| crystal | symmetry | functional | energy of formation [eV per atom] |
|---|---|---|---|
| C₂₆H₂₄CuF₂N₄O₈ | P-1 | r2SCAN+rVV10 | -0.4 |
| NbHS₂ | R3m | r2SCAN+rVV10 | -1.0 |
| Ba₆MgZn | I4/mmm | DFT (r2SCAN) | -0.1 |
| Ca₂MgFeO₆ | C2/m | r2SCAN+U | -2.3 |
| KAgSO₄ | P6₃ | DFT (r2SCAN) | -1.5 |
| HoICl2 | C2/m | r2SCAN+rVV10 | -2.3 |
| MgAu₃Zn₃ | R-3 | DFT (r2SCAN) | -0.3 |
| Li₂GeSe₃ | Cc | DFT (r2SCAN) | -0.9 |
| Hf₃TaN₂ | Cmcm | DFT (r2SCAN) | -1.2 |
| Bi3Sb2 | Cm | r2SCAN+rVV10 | 0.0 |
| Ba₃Pd₂P₃ | Cmcm | r2SCAN+rVV10 | -1.1 |
| ZrTi₆Sn₄ | R-3m | DFT (r2SCAN) | -0.4 |
| GaHf4Se8 | R-3m | r2SCAN+rVV10 | -1.4 |
| La₂Rh₂Ag | P4/mbm | DFT (r2SCAN) | -0.6 |
| Na₂LiVF₆ | P2₁/c | r2SCAN+U | -3.2 |
| Ce₃NbO₆Cl₃ | P6₃/m | r2SCAN+U | -3.4 |
| Cs₅SiAs₃ | Pnma | r2SCAN+rVV10 | -0.6 |
| Pd₆Cu₅As | Immm | DFT (r2SCAN) | -0.2 |
| Y₅Rh₆Zn | Immm | DFT (r2SCAN) | -0.8 |
| Lu₃Mg₂CrS₈ | R-3m | DFT (r2SCAN) | -1.9 |
| Sc₃Ni₂Si₄ | C2/m | DFT (r2SCAN) | -0.8 |
| SrCa₂MgRh | P4/mmm | DFT (r2SCAN) | -0.2 |
| BaCu₂ | P6/mmm | DFT (r2SCAN) | 0.0 |
| LaMgPdAg | R3m | DFT (r2SCAN) | -0.5 |